Computed values

- AuCu2VSe4 (P-42m): DFT (PBEsol) conduction-band effective mass 1.35 m_0
- orthorhombic Ca2PdO4 (No. 65): vdW-DF3-opt1 V/N 14.1 Å³ per atom
- cubic CaYZn2 (No. 225): HSE12s+SOC computed energy band gap 0.00 eV
- LaHfNbO6 (P-31c), +1% biaxial strain in the (0001) plane: r2SCAN meta-GGA cell parameter a 5.447 angstrom, lattice constant c 10.10 angstrom, mass density 6.478 g/cm^3, mean nearest-neighbour distance 2.061 angstrom, shortest center-to-vertex distance in the Hf coordination polyhedron 2.085 angstrom, longest center-to-vertex distance in the Hf coordination polyhedron 2.085 angstrom